Compound, Symmetry, Theory, Result
CoFr2O3, "Cm, No. 8", r2SCAN+U, maximum magnetic moment on an individual atom 2.85 μB; spontaneous magnetization 0.00 T; energy by which FM order is favored over the best competing order -277 meV per magnetic atom
spinel TiCo2O4, "Fd-3m, No. 227", r2SCAN+U, E_compound − E_competing phases 32 meV atom⁻¹
TcRePb2O6, "Imma, No. 74", r2SCAN meta-GGA, average volume per atom 14 Å³/atom
Be3Ba2O5, "P-421m, No. 113", r2SCAN meta-GGA, calculated smallest direct gap 3.90 eV
LiCo2Pd4Cu, R-3m, r2SCAN meta-GGA, calculated band-gap energy 0.0 eV
IrSbP, P21212, HSE06 hybrid DFT, calculated band-gap energy 0.7 eV
FeNa3O4, "Pmn21, No. 31", r2SCAN meta-GGA, D_calc 3.14 g/cm³; E_compound − E_competing phases 35 meV atom⁻¹; E_coh 3.99 eV per atom
AgNiSe2O8, "P-1, No. 2", r2SCAN meta-GGA, formation energy from the elements -0.7 eV per atom